Simulation summary

| Compound | Space group | System | Method | Remark | Result | experiment |
|---|---|---|---|---|---|---|
| WMoSe4 | No. 187 | +2.4% biaxial strain in the (0001) plane, other dimensions held | PET-MAD-S 1.6+D3(BJ) (machine-learned potential) | - | strain energy 14.82 meV atom⁻¹; average in-plane stress (σxx + σyy)/2 (tensile > 0) 4.588 GPa | - |
| ZrPtS2Se2 | - | two-dimensional crystal | LDA | doubtful | ionization energy 5.5 eV | - |
| 2H-tungsten diselenide | - | - | HSE06 | - | calculated VBM–CBM gap 1.4 eV | band gap = 1.2 eV (2H, bulk, indirect) |
| Ni2GeSi | No. 31 | +2% biaxial strain in the (010) plane | PET-OMat-S (machine-learned potential) | - | atomic volume 13 Å³/atom | - |